Compound; Symmetry; System; Functional; Remark; Surface energy [J m⁻²]; lab value
(101)-oriented Ni4IrSc5 surface; P4/mmm, #123; 9.2 Å thick; vdW-DF3-opt2; doubtful: it includes the strain energy of another functional's geometry; 2.11; -
MgHf2C; R3m; (11-20) surface, 8.1 Å film; HISS; doubtful: it includes the strain energy of another functional's geometry; 2.16; -
Nb8Au; I4/mmm; (100) surface, 14.5 Å film; r²SCAN; -; 2.91; -
(001)-oriented AgBS2 surface; C2/c, #15; 4.6 Å thick; r²SCAN; -; 0.30; -
BaHOBr; Pnma; (010) surface, 8.6 Å film; r²SCAN; -; 0.31; -
(001)-oriented orthorhombic AgCsCl2 surface; -; 8.3 Å thick; r²SCAN; -; 0.18; -
(110)-oriented NiTi2 surface; I4/mmm, #139; 12.6 Å thick; HSE; doubtful: it includes the strain energy of another functional's geometry; 2.10; -
(11-20)-oriented TlBaAs surface; P3m1, #156; 9.2 Å thick; optB88-vdW; doubtful: it includes the strain energy of another functional's geometry; 0.55; -
SrMnZrN3; P21/m; (110) surface, 9.0 Å film; vdW-DF2; doubtful: it includes the strain energy of another functional's geometry; 0.97; -
(100)-oriented Pd2Ge surface; I4/mmm, #139; 13.9 Å thick; GGA-PBEsol; -; 1.29; -
(110)-oriented InIr2Ti surface; P4/mmm, #123; 10.5 Å thick; GGA-PBEsol; -; 2.00; -
(11-20)-oriented Sn3P4 surface; R-3m, #166; 4.1 Å thick; AM05; doubtful: it includes the strain energy of another functional's geometry; 0.40; -
(100)-oriented La3Si2C2 surface; I4/mmm, #139; 3.8 Å thick; vdW-DF3-opt1; -; 1.21; -
(11-20)-oriented HgSbAs surface; P3m1, #156; 4.0 Å thick; HSE; doubtful: it includes the strain energy of another functional's geometry; 0.14; -
(110)-oriented rutile TiO2 surface; P4_2/mnm, #136; 13.0 Å thick; GGA-PBEsol; -; 0.53; TiO2 (rutile, P42/mnm): mean surface energy 2.2 J/m² (surface enthalpy)
IrSb; P63/mmc; (11-20) surface, 10.0 Å film; GGA-PBEsol; -; 1.27; -